Crystal & Symmetry & Case & Theory & Remark & Result \\
\hline
Sc3Ir3Ge2Si & P31m & - & DFT-HSE06 & - & density of states N(E) averaged over approximately E$_F$ ± 0.4 eV 0.228 states/eV per atom \\
CoCu$_3$Al$_4$(110) surface & P4/mmm & 4.1 Å film & WC & doubtful: it includes the strain energy of another functional's geometry & surface energy per unit area 1.61 J/m2 \\
Ti4Nb3 & P21/m & neutral Nb vacancy (site 1 of 3), 28-atom cell, Nb-rich & r²SCAN+D3(BJ)-ATM & - & energy of formation 2.13 eV \\
Mg$_4$SnSiO$_8$ & C2/m & neutral native O interstitial (O$_{\mathrm{i}}$), 28-atom cell & DFT-PBEsol & - & calculated maximum bandgap in the neighbourhood of the Fermi energy 2.131 eV; calculated E$_{LUMO}$ − E$_{HOMO}$ 2.131 eV \\
Ti2VIr3 & P4/mmm & (110) surface, 8.0 Å film & PET-OMAD-S (machine-learned potential) & - & surface energy per unit area 2.60 J/m2 \\
Y$_2$Mo$_2$O$_7$ pyrochlore & - & substitutional H on the O site (HO) (next to 4 Y), 1 in 28 & DFT-r2SCAN & - & density of states N(E) averaged over approximately E$_F$ ± 0.4 eV 0.231 states/eV per atom; degree of spin polarisation around E$_F$ 99.89 %; net spin magnetization integrated over the cell 17 μ_B; maximum local spin moment 1.398 μ_B \\
InNbO4 & P2/c & - & r²SCAN+rVV10 & doubtful: it includes the strain energy of another functional's geometry & formation energy from the elements -2.50 eV atom⁻¹ \\
Ga6Al2As7Sb & Pmm2 & Se substituting for As (site 3 of 4), 1 in 14 & DFT-HSE06 & doubtful: it includes the strain energy of another functional's geometry & substitution energy 0.79 eV \\
CdO & Fm-3m & (001) surface, 21.2 Å film & DFT-r2SCAN & - & E$_{vac}$ − E$_{VBM}$ 5.01 eV \\
ScZr$_4$Co$_5$(110) surface & P4/mmm & 8.9 Å film & DFT-HSE06 & - & magnetic moment per atom 0.35 μB/atom \\
Ta$_6$CN$_2$ & P$\bar{3}$m1 & - & r²SCAN+SOC & - & density of states N(E) averaged over approximately E$_F$ ± 0.4 eV 0.382 states/eV per atom \\
CaSb$_2$O$_4$ & C2/m & 2D slab, 1 layer & HSE06+D3(BJ) & - & calculated minimum direct band gap 4.384 eV; hole conductivity effective mass (directional harmonic mean) 0.824 m0 \\